First-principles data

KNaSmTaO$_5$ in No. 129, O vacancy, site 8j at 0.02 0.02 0.67 / r2SCAN with HSE06 band edges (remark: further charges may be stable) / number of unpaired electrons in the +2 charge state 0.00 / number of unpaired electrons in the +1 charge state 1 / number of unpaired electrons in the 0 charge state 0.00
monoclinic HfO2 in P21/c, Ca on Hf's site next to interstitial Li / DFT-r2SCAN / binding energy E$_b$ ((Ca$_{\mathrm{Hf}}$–Li$_{\mathrm{i}}$)[−] from Ca$_{\mathrm{Hf}}$[2−] + Li$_{\mathrm{i}}$[+], isolated defects minus complex) 0.77 eV
Mn2SnS4 in Cmmm, (110) surface, ending in half a plane of MnSn over 2 S / DFT-r2SCAN / on-site magnetic moment μ of the outermost Mn atoms 3.97 Bohr magnetons
CuCdAlTe$_3$ in No. 8, interstitial H atom, in the growth that favours it most / r2SCAN+rVV10 with HSE06 band edges / defect formation energy E^f for a mid-gap Fermi level 1.34 eV
(10$\bar{1}$) Ba$_2$In$_2$O$_5$ surface in No. 15, terminated by In$_2$O$_3$ over Ba$_2$O$_2$, from the bulk band edges / DFT-HSE06 / electron affinity χ 4.13 eV
(100) La$_4$PtTe$_2$S surface in No. 10, terminated by La over PtTe and, on the other side, terminated by La over TeS / r2SCAN+rVV10 / averaged surface energy E$_{surf}$ 1.28 J/m² / directionally averaged mean tensile surface stress f 0.3 N/m
YBiV$_2$O$_8$ in No. 119, neutral Bi vacancy, Bi-rich / DFT-r2SCAN / unrelaxed formation energy E$_f$ 10.01 eV / change in total magnetic moment 1 Bohr magnetons
Sr$_2$O(CN$_2$) in No. 166, N vacancy / r2SCAN with HSE06 band edges (remark: further charges may be stable) / (0/+) donor level above the valence band 3.86 eV / (0/+) donor level below the conduction band 1.05 eV / (−/0) acceptor level above the valence band 4.41 eV / (−/0) acceptor level below the conduction band 0.50 eV / (3−/−) transition level above the valence band 4.88 eV / (3−/−) transition level below the conduction band 0.03 eV
MgAl2Se4 in R-3m, F on Se's site, site 6c at 0 0 0.3, in the growth that favours it most / r2SCAN+rVV10 with HSE06 band edges / energy of formation for net charge +1 with the electron chemical potential at the VBM -0.45 eV / energy of formation for net charge -1 with the electron chemical potential at the VBM 3.29 eV
LaTa$_3$O$_9$ in No. 62, Ta interstitial, in the growth that favours it most / r2SCAN with HSE06 band edges (remark: further charges may be stable) / defect formation energy E^f for a mid-gap Fermi level -4.02 eV
(110) Sc$_2$TaRu$_3$ surface in No. 65, terminated by half a plane of Sc over Ru and Ta / DFT-r2SCAN / work function 3.69 eV
rutile SnO$_2$, Ga–Ga defect pair (Ga$_{\mathrm{Sn}}$–Ga$_{\mathrm{Sn}}$) / DFT-HSE06 (remark: the host may rearrange around Ga_Sn–Ga_Sn(+1)) / (0/+) donor level above the valence band 0.30 eV / (0/+) donor level below the conduction band 2.54 eV
SrCuSb in P63/mmc, Nd on Sr's site, in the growth that favours it most / r2SCAN+rVV10 with HSE06 band edges / defect formation energy E^f for a mid-gap Fermi level 0.90 eV
ZrO$_2$ in No. 29, interstitial Cl atom / r2SCAN with HSE06 band edges (remark: further charges may be stable) / PL FWHM (300 K, electron capture, initial charge 0) 0.78 eV
AgZnPO4 in P21/c, (021) surface, ending in ZnO over AgO2, from the bulk band edges / DFT-r2SCAN / electron affinity χ 4.17 eV
tetragonal CdP$_2$, N replacing P, site 8b at 0.02 0.02 0.63 / r2SCAN with HSE06 band edges / (0/+) donor level above the valence band 0.12 eV / (0/+) donor level below the conduction band 2.03 eV
(110) PdSi$_2$ surface in No. 64, terminated by Si over Pd / DFT-r2SCAN / surface energy σ 0.73 J/m²
TmAgSe$_2$ in No. 19, interstitial H atom / DFT-HSE06 (remark: 4f levels left out) / (−/+) transition level above the valence band 1.14 eV / (−/+) transition level below the conduction band 0.91 eV
SrSiO3 in Pm-3m, interstitial Si / DFT-HSE06 (remark: further charges may be stable) / (2+/4+) transition level above the valence band 1.75 eV / (2+/4+) transition level below the conduction band 2.96 eV / (+/2+) double donor level above the valence band 4.67 eV / (+/2+) double donor level below the conduction band 0.04 eV / (0/+) donor level above the valence band 4.70 eV / (0/+) donor level below the conduction band 0.01 eV
RbZn2(BO3)Cl2 in R32, Rb vacancy / r2SCAN with HSE06 band edges / zero-phonon line energy E$_{ZPL}$ for capture of an electron by the defect with charge 0 4.32 eV / lattice reorganization energy λ (e⁻ capture, initial q = 0) 1.62 eV / mean phonon energy of the q → q − 1 electron-capture transition with q = 0 54 meV / classical CC-diagram barrier to nonradiative electron trapping by a defect of charge 0 1.13 eV / photoluminescence peak energy for radiative recombination of a conduction-band electron with the defect in charge state 0 2.70 eV / PL FWHM (300 K, electron capture, initial charge 0) 0.79 eV
SrSF in No. 64, self-localized electron / DFT-r2SCAN / energy gain upon self-trapping 1.19 eV / level position below the CBM 2.58 eV / energy cost of the lattice distortion 1.39 eV / hopping energy barrier E$_{hop}$ 0.57 eV
GeSb$_4$S$_7$ in No. 11, Sn replacing Sb, site 2e at 0.85 0.25 0.45 / DFT-HSE06 / (−/+) transition level above the valence band 0.50 eV / (−/+) transition level below the conduction band 1.13 eV
Zn$_2$TeSe in No. 156, small hole polaron / r2SCAN+rVV10 (remark: no self-trapped carrier was found) / energy gain upon self-trapping 0.00 eV
Nb0.5Ta0.5C in Fm-3m, random alloy / DFT-r2SCAN / formation energy from the elements -0.67 eV/atom
CuScHfSe4 in Imma, Se vacancy, site 8i at 0.24 0.25 0.01 / r2SCAN with HSE06 band edges (remark: further charges may be stable) / (+/2+) double donor level above the valence band 0.57 eV / (+/2+) double donor level below the conduction band 0.02 eV / (0/+) donor level above the valence band 0.58 eV / (0/+) donor level below the conduction band 0.01 eV
molybdenite (MoS$_2$) in No. 194, Hf replacing Mo / DFT-HSE06 / zero-phonon line energy E$_{ZPL}$ for capture of a hole by the defect with charge -2 0.79 eV / lattice reorganization energy λ (h⁺ capture, initial q = -2) 0.02 eV / emission peak energy for radiative hole capture in charge state -2 0.77 eV / PL band width W(300 K) for hole capture by the -2 state 0.07 eV
Be2PN3 in Cmc21, S on N's site, site 8b at 0.16 0.17 0.38 / DFT-HSE06 (remark: further charges may be stable) / (−/+) transition level above the valence band 5.03 eV / (−/+) transition level below the conduction band 1.30 eV / (3−/−) transition level above the valence band 5.68 eV / (3−/−) transition level below the conduction band 0.64 eV
Cd5SeS4 in R3m, interstitial H, in the growth that favours it most / r2SCAN+rVV10 with HSE06 band edges / defect formation energy E^f for a mid-gap Fermi level 1.36 eV
BaMo0.9W0.1O4 in I41/a, random alloy / DFT-r2SCAN / volume per atom 16.8 Å³/atom
bismuth gallium iridium sulfide (BiGaIr2S6) in P21/m, No. 11, v_Ga defect / r2SCAN with HSE06 band edges (remark: further charges may be stable) / number of unpaired electrons in the 0 charge state 1 / number of unpaired electrons in the -2 charge state 1 / number of unpaired electrons in the -3 charge state 0.00
Ba2SnS3F2 in Pnma, (001) surface, ending in 2 S over half a plane of Ba and S / DFT-r2SCAN / height of occupied surface states above the valence-band maximum (VBM) 0.11 eV / direction-averaged surface stress (tensile positive) 0.1 N/m
CdC$_4$N$_2$H$_4$Cl$_2$ in No. 12, Cl vacancy / r2SCAN+rVV10 with HSE06 band edges (remark: further charges may be stable) / number of unpaired electrons in the +1 charge state 0.00 / number of unpaired electrons in the 0 charge state 1